DFT results

HSE06 on r2SCAN+rVV10 geometries run on perovskite-type SrTiO₃/SrSnO₃ superlattice with (001) interfaces, P1 phase, 1/1 stacking of cation planes, no applied stress (remark: not checked against measurements; its symmetry isn't settled) finished: calculated band gap = 3.77 eV